Calculated properties

- O2 adsorbate on a clean TaC(100) substrate, coverage 0.78 per nm², intact: rev-vdW-DF2 (remark: at best metastable, as a reacted form is lower in r2SCAN+rVV10) shortest bond from adsorbate O to surface Ta 2.02 Å